First-principles data

1. CsAgBr2 (Cmcm): r2SCAN+rVV10 specific heat capacity at constant volume c$_V$ (T = 298 K) 0.246 J g⁻¹ K⁻¹
2. beta-bismuth monoiodide: r2SCAN+rVV10 specific heat capacity at constant volume c$_V$ (T = 298 K) 0.147 J g⁻¹ K⁻¹
3. WNiMg$_2$O$_6$ (#146): r2SCAN+U specific heat capacity at constant volume c$_V$ (T = 298 K) 0.478 J g⁻¹ K⁻¹
4. NiNd2BaO5 (Immm): r2SCAN+U specific heat capacity at constant volume c$_V$ (T = 298 K) 0.338 J g⁻¹ K⁻¹
5. V$_2$Mn$_2$MgO$_8$ (#38): r2SCAN+U specific heat capacity at constant volume c$_V$ (T = 298 K) 0.666 J g⁻¹ K⁻¹
6. Al$_2$MnSeS$_3$ (#1): r2SCAN specific heat capacity at constant volume c$_V$ (T = 298 K) 0.534 J g⁻¹ K⁻¹
7. ZrSc$_3$Li$_3$Se$_8$ (#166): r2SCAN specific heat capacity at constant volume c$_V$ (T = 298 K) 0.402 J g⁻¹ K⁻¹
8. MnZnTeSe (#160): r2SCAN+rVV10 specific heat capacity at constant volume c$_V$ (T = 298 K) 0.292 J g⁻¹ K⁻¹
9. ScLaGe$_2$O$_7$ (#5): r2SCAN specific heat capacity at constant volume c$_V$ (T = 298 K) 0.465 J g⁻¹ K⁻¹
10. AgBa$_4$Sb$_3$O$_{12}$ (#229): r2SCAN specific heat capacity at constant volume c$_V$ (T = 298 K) 0.343 J g⁻¹ K⁻¹
11. AsPO4 (Pnma): r2SCAN+rVV10 specific heat capacity at constant volume c$_V$ (T = 298 K) 0.575 J g⁻¹ K⁻¹
12. GaZnPS (#160): r2SCAN specific heat capacity at constant volume c$_V$ (T = 298 K) 0.446 J g⁻¹ K⁻¹
13. Cu$_2$SiTe$_3$ (#9): r2SCAN+rVV10 specific heat capacity at constant volume c$_V$ (T = 298 K) 0.262 J g⁻¹ K⁻¹
14. MoCa$_2$O$_5$ (#5): r2SCAN specific heat capacity at constant volume c$_V$ (T = 298 K) 0.597 J g⁻¹ K⁻¹
15. Ag$_2$SiS$_3$ (#36): r2SCAN specific heat capacity at constant volume c$_V$ (T = 298 K) 0.391 J g⁻¹ K⁻¹
16. MgCa$_2$F$_6$ (#136): r2SCAN specific heat capacity at constant volume c$_V$ (T = 298 K) 0.877 J g⁻¹ K⁻¹
17. Ti$_2$Ba$_3$O$_7$ (#42): r2SCAN specific heat capacity at constant volume c$_V$ (T = 298 K) 0.398 J g⁻¹ K⁻¹
18. Ca2ScSbO6 (P21/c): r2SCAN specific heat capacity at constant volume c$_V$ (T = 298 K) 0.564 J g⁻¹ K⁻¹
19. Cu2ZnO4 (I41/amd): r2SCAN specific heat capacity at constant volume c$_V$ (T = 298 K) 0.508 J g⁻¹ K⁻¹
20. InAlVF6 (P312): r2SCAN+U specific heat capacity at constant volume c$_V$ (T = 298 K) 0.601 J g⁻¹ K⁻¹
21. titanium dibromide (#164): r2SCAN+U+rVV10 specific heat capacity at constant volume c$_V$ (T = 298 K) 0.345 J g⁻¹ K⁻¹
22. TlErP2Se6 (P21): r2SCAN+rVV10 specific heat capacity at constant volume c$_V$ (T = 298 K) 0.253 J g⁻¹ K⁻¹
23. C$_4$H$_{14}$F$_2$N$_2$O$_{10}$P$_2$U$_2$ (#2): r2SCAN+rVV10 specific heat capacity at constant volume c$_V$ (T = 298 K) 0.499 J g⁻¹ K⁻¹
24. lithium europium tetraphosphate (#15): r2SCAN specific heat capacity at constant volume c$_V$ (T = 298 K) 0.593 J g⁻¹ K⁻¹